Calculated properties

At the r2SCAN+rVV10 level, a free-standing α-Al₂O₃(0001) slab (corundum, R-3c) with 8 cation layers (Miller indices referred to a 4.8 × 4.8 × 13.0 Å cell, 1 NH₃ adsorbed per 20 Å² surface cell on each side) (remark: not checked against measurements) shows an in-plane surface stress τ in the direction of the 4.75 Å cell vector (positive in tension) of -3.89 N/m, a diagonal component of the surface stress tensor perpendicular to the 4.75 Å lattice vector (tension taken as positive) of -3.12 N/m and a shear surface stress along the 4.75 Å cell edge (absolute value) of 0.18 N/m.